Calculated properties

Q: What does r2SCAN meta-GGA give for an ordered alloy with Cd on 1 of 8 Ga sites in GaAs (space group F-43m) (neutral Ga7CdAs8 cell of symmetry F-43m, in shear on (111) along [11-2], other stresses relaxed)?
A: The true shear stress at a shear strain of 1.4% is 0.35 GPa, the true shear stress at a shear strain of 3.5% is 0.85 GPa, the true shear stress at a shear strain of 7% is 1.68 GPa, the true shear stress at a shear strain of 10.5% is 2.49 GPa, the true shear stress at a shear strain of 14% is 3.20 GPa and the true shear stress at a shear strain of 17.5% is 3.83 GPa.